First-principles data

A Ga atom (bonded to 4 O; 3.20 Å from the defect) at an O vacancy holding one H (charge +1; as H on metal; the missing O was bonded to 2 Ga and 1 Zn; nearest metals Ga at 1.9 Å, Zn at 2.7 Å, Ga at 3.1 Å, Zn at 3.2 Å and Ga at 3.3 Å) in low-density a-InGaZnO4 (ρ = 5.24 g/cm³) was studied in r2SCAN meta-GGA (remark: such values missed their lab check; a learned potential made the glass), where its quadrupole interaction constant C_Q of the ⁷¹Ga nucleus equals -18.3 MHz and its electric field gradient asymmetry parameter equals 0.80.